Simulation summary

| crystal | case | theory | remark | result |
|---|---|---|---|---|
| acid hydrolysis of the Zr–O bond in the ZrO₂ cluster model ZrF₃-OZr(OH)₃ by aqueous H₃O⁺ | with 3 extra water molecules treated explicitly, 1 mol L⁻¹ etchant, via hydrolysis | ωB97M-V/SMD//B3LYP-D4 | this method missed its lab check; the change with temperature is unreliable; the metal has fewer neighbors than in many solids, so may react far more easily than its film; the metal may hold too few waters; ωB97M-V's barriers on metals are below measured ones; forms with a further bridge, which can be much lower, were left out | Gibbs free energy barrier at 80 °C (largest rise from the reactants or any preceding minimum) 51.7 kJ mol⁻¹; log10 of the pseudo-first-order Eyring rate constant per bond in s⁻¹ at 80 °C and 1 mol/L etchant 5.2; Gibbs free energy barrier at 160 °C (largest rise from the reactants or any preceding minimum) 50.5 kJ mol⁻¹; log10 of the pseudo-first-order Eyring rate constant per bond in s⁻¹ at 160 °C and 1 mol/L etchant 6.9 |
| Zn–O scission by HF₂⁻(aq) in a cluster model of In, Ga, Zn or Sn oxide such as IGZO or ITO (Zn(OH)(H₂O)₂–OGa(OH)₂(H₂O)) | 3 extra explicit H2O, [etchant] = 1 M, incoming ligand coordinates to the metal first | ωB97M-V/SMD//B3LYP-D4 | this method missed its lab check; the change with temperature is unreliable; the metal has fewer neighbors than in many solids, so may react far more easily than its film; the metal may hold too few waters; ωB97M-V's barriers on metals are below measured ones; forms with a further bridge, which can be much lower, were left out | Gibbs free energy barrier at 80 °C (largest rise from the reactants or any preceding minimum) 14.1 kJ mol⁻¹; log10 of the pseudo-first-order Eyring rate constant per bond in s⁻¹ at 80 °C and 1 mol/L etchant 10.8 |
| aqueous cleavage of the Si-O bond of Si((CH2)3NH2)(OH)2-OSiH3 (a cluster model of a low-k film or a silane's monolayer) by OH⁻ | 3 extra explicit H2O, [etchant] = 1 M, associative pathway | ωB97M-V/SMD//B3LYP-D4 | this method missed its lab check; the change with temperature is unreliable | Gibbs free energy barrier at 80 °C (largest rise from the reactants or any preceding minimum) 65.1 kJ mol⁻¹; log10 of the pseudo-first-order Eyring rate constant per bond in s⁻¹ at 80 °C and 1 mol/L etchant 3.2 |
| HF-induced splitting of Hf(OH)₃-OHf(OH)₃ (HfO₂ model cluster) at its Hf–O bond under aqueous conditions | 3 extra explicit H2O, [etchant] = 1 M, incoming ligand coordinates to the metal first | ωB97M-V/SMD//B3LYP-D4 | this method missed its lab check; the change with temperature is unreliable; the metal has fewer neighbors than in many solids, so may react far more easily than its film; the metal may hold too few waters; ωB97M-V's barriers on metals are below measured ones; forms with a further bridge, which can be much lower, were left out | Gibbs free energy barrier at 80 °C (largest rise from the reactants or any preceding minimum) 59.6 kJ mol⁻¹; log10 of the pseudo-first-order Eyring rate constant per bond in s⁻¹ at 80 °C and 1 mol/L etchant 4.0 |
| Si-N bond breaking by H2O (H₃PO₄-assisted, aqueous, Si3N4 cluster model Si(OH)₃-N(SiH₃)₂) | 3 extra explicit H2O, [etchant] = 1 M, associative pathway | ωB97M-V/SMD//B3LYP-D4 | this method missed its lab check; the change with temperature is unreliable; ωB97M-V's Si-N barriers are far below those from measured etch rates | Gibbs free energy barrier at 80 °C (largest rise from the reactants or any preceding minimum) 88.8 kJ mol⁻¹; log10 of the pseudo-first-order Eyring rate constant per bond in s⁻¹ at 80 °C and 1 mol/L etchant -0.3; Gibbs free energy barrier at 160 °C (largest rise from the reactants or any preceding minimum) 106.5 kJ mol⁻¹; log10 of the pseudo-first-order Eyring rate constant per bond in s⁻¹ at 160 °C and 1 mol/L etchant 0.1 |
| the aqueous cleavage of the Si-N bond of Si(NH2)3-N(SiH3)2 (a cluster model of silicon nitride) by HF | 3 further explicit waters, etchant at 1 mol/L, associative path | ωB97M-V/SMD//B3LYP-D4 | this method missed its lab check; the change with temperature is unreliable; probably overstates the barrier, as another protonated group would leave first; ωB97M-V's Si-N barriers are far below those from measured etch rates | Gibbs energy of activation at 80 °C taken as the largest increase from the reactants or any preceding minimum on or off the reaction path 76.2 kJ mol⁻¹; log10 of the pseudo-first-order Eyring rate constant per bond in s⁻¹ at 80 °C and 1 mol/L etchant 1.6 |
| the aqueous oxidation of the Ge-Si bond of GeH(GeH3)2-SiH3 (a cluster model of SiGe) by peracetic acid | 3 further explicit waters, etchant at 1 mol/L, one-step oxidation | ωB97M-V/SMD//B3LYP-D4 | this method missed its lab check; the change with temperature is unreliable; ωB97M-V's barriers for Ge and SiGe are far above those from measured etch rates | Gibbs free energy barrier at 80 °C (largest rise from the reactants or any preceding minimum) 121.2 kJ mol⁻¹; log10 of the pseudo-first-order Eyring rate constant per bond in s⁻¹ at 80 °C and 1 mol/L etchant -5.1 |
| Si–Br bond-breaking reaction in the aqueous acid hydrolysis of SiH₃-Br by H₃O⁺ | 3 extra explicit H2O, [etchant] = 1 M, associative pathway | ωB97M-V/SMD//B3LYP-D4 | this method missed its lab check; the change with temperature is unreliable; rough, as its top isn't a saddle; probably too high, as the hydronium must stay beside the bond | Gibbs free energy barrier at 80 °C (largest rise from the reactants or any preceding minimum) 62.8 kJ mol⁻¹; log10 of the pseudo-first-order Eyring rate constant per bond in s⁻¹ at 80 °C and 1 mol/L etchant 3.6; Gibbs free energy barrier at 160 °C (largest rise from the reactants or any preceding minimum) 77.3 kJ mol⁻¹; log10 of the pseudo-first-order Eyring rate constant per bond in s⁻¹ at 160 °C and 1 mol/L etchant 3.6 |
| Si-Si bond breaking by a pair of HF molecules in water for silicon modeled as a Si(SiH₃)F₂-SiH₃ cluster | explicit solvation by 3 extra waters, 1 molar etchant in preassociated form, associative channel | ωB97M-V/SMD//B3LYP-D4 | this method missed its lab check; the change with temperature is unreliable | Gibbs free energy barrier at 80 °C (largest rise from the reactants or any preceding minimum) 100.0 kJ mol⁻¹; log10 of the reaction rate per bond in 1/s from the Eyring equation at 80 °C with the preassociated etchant complex at 1 M -1.9 |
| Si–Ge bond cleavage in SiH(GeH₃)F-GeH₃ (a cluster model of SiGe) by OH⁻ in aqueous solution | 3 extra explicit H2O, [etchant] = 1 M, associative pathway | ωB97M-V/SMD//B3LYP-D4 | this method missed its lab check; the change with temperature is unreliable; rough, as its top isn't a saddle; ωB97M-V's barriers for Ge and SiGe are far above those from measured etch rates | Gibbs free energy barrier at 80 °C (largest rise from the reactants or any preceding minimum) 46.8 kJ mol⁻¹; log10 of the pseudo-first-order Eyring rate constant per bond in s⁻¹ at 80 °C and 1 mol/L etchant 5.9 |
| aqueous oxidation of the Si-Si bond of Si(SiH3)(SnH3)(OH)-SiH3 (a cluster model of SiGeSn) by peracetic acid | microsolvated by 3 additional H2O, c(etchant) = 1 mol/L, oxidation in multiple steps | ωB97M-V/SMD//B3LYP-D4 | this method missed its lab check; the change with temperature is unreliable | Gibbs free energy barrier at 80 °C (largest rise from the reactants or any preceding minimum) 95.6 kJ mol⁻¹; log10 of the pseudo-first-order Eyring rate constant per bond in s⁻¹ at 80 °C and 1 mol/L etchant -1.3 |
| aqueous cleavage of the B-N bond of B(OH)2-NHB(NH2)2 (a cluster model of boron nitride) by HF with H3O⁺ | explicit solvation by 3 extra waters, 1 molar etchant in preassociated form, associative channel | ωB97M-V/SMD//B3LYP-D4 | this method missed its lab check; the change with temperature is unreliable | Gibbs free energy barrier at 80 °C (largest rise from the reactants or any preceding minimum) 40.3 kJ mol⁻¹; log10 of the reaction rate per bond in 1/s from the Eyring equation at 80 °C with the preassociated etchant complex at 1 M 6.9 |
| Si–Si bond scission in SiH(SiH₃)₂-SiH₃ (Si cluster model) by aqueous F⁻ in the presence of NH₄⁺ | explicit solvation by 3 extra waters, 1 molar etchant in preassociated form, associative channel | ωB97M-V/SMD//B3LYP-D4 | this method missed its lab check; the change with temperature is unreliable | Gibbs free energy barrier at 80 °C (largest rise from the reactants or any preceding minimum) 127.7 kJ mol⁻¹; log10 of the reaction rate per bond in 1/s from the Eyring equation at 80 °C with the preassociated etchant complex at 1 M -6.0 |
| aqueous-phase Ge–Si bond scission by HF + H₃O⁺ in the SiGe model cluster GeH₂(SiH₃)-SiH₃ | with 3 extra waters treated explicitly, 1 mol L⁻¹ preassembled etchant, direct pathway involving no adduct | ωB97M-V/SMD//B3LYP-D4 | this method missed its lab check; the change with temperature is unreliable; ωB97M-V's barriers for Ge and SiGe are far above those from measured etch rates | Gibbs free energy barrier at 80 °C (largest rise from the reactants or any preceding minimum) 249.0 kJ mol⁻¹; log10 of the reaction rate per bond in 1/s from the Eyring equation at 80 °C with the preassociated etchant complex at 1 M -24.0 |
| aqueous reaction of water with the SiO₂ model cluster Si(OH)₂F-OSi(OH)₃ that breaks the Si–O bond | associative pathway in pure water, 3 extra explicit H2O | ωB97M-V/SMD//B3LYP-D4 | this method missed its lab check; the change with temperature is unreliable | Gibbs free energy barrier at 80 °C (largest rise from the reactants or any preceding minimum) 62.6 kJ mol⁻¹; log10(k_Eyring/s⁻¹) per bond at 80 °C in pure water 3.6; Gibbs free energy barrier at 160 °C (largest rise from the reactants or any preceding minimum) 80.1 kJ mol⁻¹; log10(k_Eyring/s⁻¹) per bond at 160 °C in pure water 3.3 |
| HF-induced splitting of the Si–N bond in a water-solvated silicon nitride cluster (Si(NH₂)F₂-N(SiH₃)₂) | 3 extra explicit H2O, [etchant] = 1 M, associative pathway | ωB97M-V/SMD//B3LYP-D4 | this method missed its lab check; the change with temperature is unreliable; ωB97M-V's Si-N barriers are far below those from measured etch rates | Gibbs free energy barrier at 80 °C (largest rise from the reactants or any preceding minimum) 48.6 kJ mol⁻¹; log10 of the pseudo-first-order Eyring rate constant per bond in s⁻¹ at 80 °C and 1 mol/L etchant 5.7 |